Computed values

- tetragonal Pd6PbSe2 [I4mm]: linear response in PBEsol electron-phonon coupling constant λ 0.43
- hexagonal LuAgPb [P63mc]: linear response in PBEsol electron-phonon coupling constant λ 0.13
- orthorhombic CaCoGe2 [Cmcm]: linear response in PBEsol electron-phonon coupling constant λ 0.65
- rhombohedral ordered Hf0.5Ti0.5N [R-3m]: linear response in PBEsol electron-phonon coupling constant λ 0.69
- tetragonal SrAu2Si2 [I4/mmm]: linear response in r2SCAN electron-phonon coupling constant λ 0.48
- trigonal BiPdTe [P-3m1]: linear response in PBEsol electron-phonon coupling constant λ 0.61
- cubic Li2LaSb [Fm-3m]: linear response in PBEsol electron-phonon coupling constant λ 0.45
- cubic LiPdTe [F-43m]: linear response in r2SCAN electron-phonon coupling constant λ 0.57
- tetragonal SrRu2B2 [I4/mmm]: linear response in PBEsol electron-phonon coupling constant λ 0.36
- HfTi2 [P6/mmm]: linear response in PBEsol electron-phonon coupling constant λ 0.47
- orthorhombic TcIrB4 [Pmm2]: linear response in r2SCAN electron-phonon coupling constant λ 0.65
- LaRhC2 [Amm2]: linear response in PBEsol electron-phonon coupling constant λ 0.22
- orthorhombic BaCa2PtAu3 [Imm2]: linear response in PBEsol electron-phonon coupling constant λ 0.31
- CsCl-type YbTl: linear response in PBEsol electron-phonon coupling constant λ 0.22
- tetragonal Ti2MoCd [P4/mmm]: linear response in PBEsol electron-phonon coupling constant λ 0.46
- hexagonal NbBeSi [P-6m2]: linear response in PBEsol electron-phonon coupling constant λ 0.40